Computed values

HSE predicts that Cr on In's site in bixbyite In2O3 [Ia-3] (charge +2, spin 1/2, on the In site with 6 O at a mean 2.19 Å, about C2 symmetry, nucleus: In with 6 O at 2.16 to 2.33 Å, 3.73 Å from the atom with the most spin, mean of 2 alike) has a quadrupolar coupling constant C$_{Q}$ of ¹¹⁵In of 181 MHz, a η$_{Q}$ of 0.49, a net unpaired spin inside the atomic Voronoi polyhedron of 0.001 electrons and a local s-channel spin population (PAW-sphere projection) of 0.001 electrons.

r2SCAN on HSE06 geometries gives Rh on Ga's site in InGaZnO4 [P2/m] (Ga and Zn ordered in rows, charge -1, spin 1/2, about Cs symmetry, nucleus: In with 6 O at 2.15 to 2.23 Å, 3.63 Å from the atom with the most spin, mean of 2 alike) a quadrupolar coupling constant C$_{Q}$ of ¹¹⁵In of 163 MHz and a net unpaired spin inside the atomic Voronoi polyhedron of 0.000 electrons.